Computed values

HSE06+D3 predicts that triclinic C8H6N2O2S4 [No. 2] (2 GPa) has a theoretical smallest valence-to-conduction band gap at the same k-point of 1.769 eV.

r2SCAN+SOC predicts that tetragonal CdMgPd2Sr [No. 119] has a volume per atom of 22.3 Å3/atom.

ωB97X gives ZrSnPtS6 [P3m1] (+1% biaxial strain in the (0001) plane, other dimensions held) a theoretical band-gap energy of 5.85 eV.

OFR2 gives rhombohedral Ge4N3P5 [No. 146] a D(E) averaged from about 0.4 eV below to about 0.4 eV above E_F of 0.199 states/eV per atom.

r²SCAN gives ZrSi4C4Sn [Cm] (remark: doubtful: it includes the strain energy of another functional's geometry) an enthalpy of formation of 0.11 eV per atom.

GGA-PBEsol gives orthorhombic AsIrTe [No. 29] a volume per atom of 19.6 Å3/atom.

r²SCAN predicts that monoclinic ordered Cd0.8Zn0.2S0.2Te0.2Se0.6 [No. 5] (ε_[010] = +1.6%, uniaxial) has a strain energy per atom of 0.641 meV atom⁻¹ and a uniaxial stress (tension positive) of 0.516 GPa.

rev-vdW-DF2 gives rhombohedral BiSb2Te4 [No. 166] (remark: doubtful) a D(E) averaged from about 0.2 eV below to about 0.2 eV above E_F of 0.539 states/eV per atom.

optB88-vdW gives KHgNO3Cl2 [P63/mmc] an electron band mass of 1.84 m_0.

PBE0 predicts that triclinic S7Sb2 [No. 2] (under biaxial strain of -3% in the (001) plane) has a theoretical smallest valence-to-conduction band gap at the same k-point of 2.591 eV.

HSE predicts that tetragonal FeHf2PtSb2 [No. 122] (under biaxial strain of -2.4% in the (001) plane) has a volume per atom of 19.1 Å3/atom.

MACE-MPA-0+D3(BJ) (machine-learned potential) gives trigonal ordered In0.125Ga0.375Al0.5Se [No. 156] (remark: without LO-TO splitting) a highest Γ-point phonon frequency of 395 cm-1.